Task: estimate the DD-PBE0 on HSE06 geometries result for the Cd_{Si} defect in 4H-carborundum (4H polytype, charge -1, spin 1/2, on the hexagonal site of Si, about C1 symmetry, nucleus: C with 4 Si at 1.88 to 1.89 Å, 2.87 Å from the atom with the most spin).
Answer: isotropic ¹³C hyperfine coupling a 11.4 MHz, axial ¹³C hyperfine coupling b (A∥ = a + 2b) 8.62 MHz and net spin on the atom (in its Voronoi cell) 0.074 electrons

Task: estimate the PBEsol on HSE06 geometries result for Ge_{C}-S_{C} in diamond (carbon) (charge -1, spin 1/2, about Cs symmetry, nucleus: C with 4 C at 1.53 to 1.59 Å, 4.56 Å from the atom with the most spin).
Answer: isotropic ¹³C hyperfine coupling a 61.7 MHz, axial ¹³C hyperfine coupling b (A∥ = a + 2b) -0.23 MHz and net spin on the atom (in its Voronoi cell) 0.019 electrons